DFT results

Formula; Space group; System; Method; Remark; Result
HfCl4 adsorbed on bare β-Ga2O3(010); -; coverage 0.73 per nm², reacted: split into HfCl3 (on Ga and O) and Cl (on Ga), 1 Hf-Cl bond opened; rev-vdW-DF2//r²SCAN+rVV10; "not checked against measurements; the surface is metastable, as it has a lower form; other products may be lower"; adsorption energy of the reacted state relative to the gas-phase molecule (negative if exothermic) -3.88 eV
Be12 Pd1; I4/mmm, no. 139; geometry optimized at the r²SCAN level; HSE06 + Boltzmann transport with a constant mean free path; the same calculation in r2SCAN missed its lab check; "apparent carrier concentration from the magnitude of the mean Hall coefficient at 295 K 1.62 ×10²² cm⁻³; ratio of Hall mobility to mean free path (in nm) at 295 K 1.75 cm²/Vs"
chlorinated (-111) facet of m-HfO2 carrying 9.2 Cl per square nanometre; -; reaction Hf* + 4 Cl* + 2 CH3OH(g) → Hf vacancy + HfCl2(OCH3)2(g) + 2 HCl(g) at a top Hf atom (originally bonded to 4 O and 3 Cl), 1.31 nm² slab cell; RPBE//r²SCAN+rVV10; "r2SCAN+rVV10 missed its lab check on which materials etch; includes the strain of a crowded layer; may include a rearrangement of the surface"; net reaction energy per atom removed -2.14 eV
gaseous Ru(EtCp)Me; -; name: (ethylcyclopentadienyl)(methyl)ruthenium; ωB97M-V//ωB97X-D3(BJ); -; "Ru 4d character of the vertically ionized orbital 79 %; C 2p character of the vertically ionized orbital 19 %; √⟨r²⟩ of the orbital emptied upon vertical ionization 1.4 Å"
isolated neutral Ni–Sr atom pair; -; lowest state identified, spin-unrestricted SCF; scalar-relativistic r²SCAN; -; S² expectation value at an internuclear distance of 2 Å 0.00
Al(CH3)* → Al* + CH3* on Rh(211); -; -; optB88-vdW//rev-vdW-DF2; the same calculation in rev-vdW-DF2 missed its lab check; E_a from the adsorbed reactant 0.40 eV
methylated a-SiO2 representing SiOCH, with surface densities of 2.8 nm⁻² for Si-CH3 and 1.4 nm⁻² for OH; -; reaction O-H* + GeCl4 → O-GeCl3* + HCl, in-plane cell area 1.45 nm²; HSE06-D3(BJ)//r²SCAN+rVV10; "r2SCAN+rVV10 missed its lab check on barriers; one patch of a glass that a learned potential made; the slab may have a lower form"; "surface reaction barrier starting from the adsorbed state 1.15 eV; E_TS − E(separated reactants) 0.54 eV"
As dangling bond (backed by one As, one Ga and one In) with added H near the interface of Al2O3 on As-terminated In0.5Ga0.5As(001); -; d = 0.9 Å into In0.5Ga0.5As, interface 1: upper As-term. In0.5Ga0.5As(001)/Al2O3; TASK; "one site in one model; shallow levels aren't counted; a lower structure may be missing; includes a wider rearrangement of the stack; the defect moves or rebonds away from this site"; "preferred charge state in the p-type limit (Fermi level at the In0.5Ga0.5As VBM) 0.00 e; stable charge state at the CBM of In0.5Ga0.5As -2 e"
4H-carborundum; -; carbon monovacancy (V_{C}), at the k site of C, total magnetic moment 0 μ_B for q = +2 and 1 μ_B for q = +1; HSE06 hybrid DFT; "the carrier changes its orbital on the way; from an extrapolated curve; such barriers missed their lab check, and real ones can be far lower"; classical electron-capture energy barrier from the crossing of the configuration-coordinate curves, initial charge +2 0.40 eV
gaseous MnBr3⁺; -; sextet, rearranged, cation of: manganese tribromide; ωB97X-D3(BJ); -; zero-point energy 0.063 eV
Al3Sc; Pm-3m; randomly placed interstitial H atoms, 5.8 per 100 lattice sites, begun on the site that a DFT search chose; DFT (PBEsol); the interstitials may not be on their most stable site; "typical nearest-neighbor distance d(H–H) 3.86 Å; typical interatomic distance from hydrogen to the closest scandium atom 2.04 Å; typical interatomic distance from hydrogen to the closest aluminum atom 1.85 Å; typical nearest-neighbor distance d(Sc–Sc) 4.06 Å; typical interatomic distance from scandium to the closest aluminum atom 2.83 Å; typical nearest-neighbor distance d(Al–Al) 2.85 Å"
[GeF3(OH)3]²⁻(aq) + HF(aq) ⇌ [GeF4(OH)2]²⁻(aq) + H2O; -; -; PBE0-D3(BJ)/SMD//B3LYP-D4 with no outer waters; not checked against measurements, and ωB97M-V/SMD's mean absolute error on binding constants is 8.1 log units; decimal logarithm of the equilibrium constant K at 25 °C 9.7